DFT results

Crystal & Symmetry & Case & Method & Remark & Result \\
\hline
PdSc2Sb3 & #115 & - & DFT-PBEsol & doubtful & mean density of states in a window of roughly ±0.2 eV centred on EF 0.635 states/eV per atom \\
ditantalum boride (Ta2B) & #140 & - & DFT-PBEsol & - & mean density of states in a window of roughly ±0.2 eV centred on EF 0.475 states/eV per atom \\
Ga2SSe2 & Immm & - & DFT-r2SCAN & - & mean density of states in a window of roughly ±0.2 eV centred on EF 0.264 states/eV per atom \\
AlCuAgPt & #47 & - & SCAN & - & mean density of states in a window of roughly ±0.2 eV centred on EF 0.334 states/eV per atom; mean Fermi speed 7.810 10⁵ m/s \\
NbTiMoS6 & P3m1 & +2% biaxial strain in the (0001) plane & MS-PBEl & doubtful: the average over energy may be far from the value at the Fermi level itself, and can even change the other way & mean density of states in a window of roughly ±0.2 eV centred on EF 0.455 states/eV per atom \\
TaAu8 & I4/mmm & - & LAK & - & mean density of states in a window of roughly ±0.2 eV centred on EF 0.369 states/eV per atom \\
Ni2PdSi2 & #139 & - & DFT (LDA) & - & mean density of states in a window of roughly ±0.2 eV centred on EF 0.603 states/eV per atom \\
Sn2CdPbSe4 & #139 & with the lattice vectors of PbCdSn2S4 & DFT-PBEsol & - & mean density of states in a window of roughly ±0.2 eV centred on EF 0.102 states/eV per atom \\